Computed values

SnGe2Si2 (Imm2) was studied in DFT-PBEsol, where its cell volume per atom equals 23.7 Å3/atom. Within DFT (LDA), Co2Pt (P-3m1) is found to have a density of electronic states g(E) within roughly 0.2 eV on either side of the Fermi level of 0.860 states/eV per atom, a ⟨vF⟩ of 4.024 10⁵ m/s, a spin polarization near the Fermi level of -57.36 % and a maximum site-projected spin moment of 1.737 μ_B. Within HSE06+D3(BJ), SiH3BrClF (Pnma) (remark: doubtful) is found to have a harmonic average of the effective mass of holes over crystal directions of 3.507 m0. cubic antiperovskite Ca3GeO (Pm-3m) was studied in LAK, where its median optical excitation energy equals 2.410 eV. WTiS2Se2 (P3m1) was studied in PBEsol+DMFT, where its largest lasting magnetic moment of any d shell in the paramagnetic regime equals 0.062 μ_B, its max. d-shell μ_inst equals 1.484 μ_B and its effective mass enhancement equals 1.079. A sheet of Sn4Se3Te (+1.5% biaxial strain in its plane) was studied in DFT (LDA), where its ionization potential (IP) equals 4.82 eV. Within AK13, MgSiO3 post-perovskite (under uniaxial strain of +1.2% in the [100] direction) (remark: doubtful) is found to have a harmonic average of the effective mass of holes over crystal directions of 1.293 m0. La2ZnPtO6 (C2/m) was studied in DFT-HSE06 (remark: doubtful: it includes the strain energy of another functional's geometry), where its relative energy vs. the P21/c polymorph equals 18.16 meV/atom.